Li4 Mn3 O16 Sn2 Ti3 in Cm, no. 8; r2SCAN+U; net spin moment 0.18 μB per atom
Bi2 O1 Sc4 in I4/mmm, no. 139; r2SCAN; absorption cross section per unit volume of a small sphere in water from 400 to 700 nm 13 μm²/μm³; absorption cross section per unit volume of a small sphere in water from 700 to 1350 nm 9.3 μm²/μm³